the aqueous conversion of [Ge(H2PO4)2(OH)3(H2O)]⁻ (octahedral, singlet, ligand bound by 2 phosphoryl O, protonated at phosphoryl O ×4) to [Ge(H2PO4)2(OH)3]⁻ (trigonal bipyramidal, singlet, ligand bound by 2 phosphoryl O, protonated at phosphoryl O ×4) (balanced by liquid water; ligand, in any protonation state: phosphate) was studied in ωB97M-V/SMD//B3LYP-D4 with 12 explicit outer waters and a learned potential's vibrations (remark: not checked against measurements; unsure by about 10 kJ/mol), where its standard Gibbs free energy change at 25 °C equals 24.0 kJ mol⁻¹. Within PBE0-D3(BJ)/SMD//B3LYP-D4 with no outer waters, the aqueous conversion of [Hf(C2H3NO2)(OH)4]²⁻ (distorted octahedral, singlet, ligand bound by 1 O on N and 1 carbonyl O) to [Hf(C2H4NO2)(OH)5]²⁻ (pentagonal bipyramidal, singlet, ligand bound by 1 O on N and 1 carbonyl O, protonated at amide N) (balanced by liquid water; ligand, in any protonation state: acetohydroxamate) (remark: not checked against measurements) is found to have a standard Gibbs free energy change at 25 °C of 17.5 kJ mol⁻¹.